{"formula": "V₃BN", "sg": "Cmcm, #63", "xc": "DFT (r2SCAN)", "mass per unit volume [g cm⁻³]": 5.96, "energy above the convex hull of competing phases [meV atom⁻¹]": 108, "cohesive energy [eV atom⁻¹]": 5.91, "D(E_F) [per eV per atom]": 0.62}
{"formula": "CaAgBi", "sg": "P6₃mc, #186", "xc": "r²SCAN+rVV10", "mass per unit volume [g cm⁻³]": 7.57, "energy above the convex hull of competing phases [meV atom⁻¹]": -25, "cohesive energy [eV atom⁻¹]": 3.29}
{"formula": "Zn₂AuInSn₂Te₈", "sg": "C2/m, #12", "xc": "r²SCAN+rVV10", "mass per unit volume [g cm⁻³]": 6.60, "energy above the convex hull of competing phases [meV atom⁻¹]": 122, "cohesive energy [eV atom⁻¹]": 2.84, "D(E_F) [per eV per atom]": 0.39}
{"formula": "Na7Ca2Pd", "sg": "Cmcm", "xc": "DFT (r2SCAN)", "mass per unit volume [g cm⁻³]": 1.64, "energy above the convex hull of competing phases [meV atom⁻¹]": 25, "cohesive energy [eV atom⁻¹]": 1.72, "D(E_F) [per eV per atom]": 0.49}